First-principles data

According to rev-vdW-DF2, H adatom on Ru(0001) already carrying 12.6 Si atoms/nm² (1.59 nm² cell) (remark: an adsorbed state may be short-lived; the layer has a lower arrangement that the search missed; the search may have missed a lower arrangement of the layer) has a nearest-neighbour H_ads–Si_surf distance of 1.50 Å.

At the rev-vdW-DF2 level, atomic H adsorbed on Si-terminated C54-TiSi2(111) precovered with 3.9 (Cp) per nm² (1.82 nm² cell) (remark: the layer has a lower arrangement that the search missed) shows a nearest-neighbour H_ads–Si_surf distance of 1.59 Å and a nearest-neighbour H_ads–Ti_surf distance of 1.95 Å.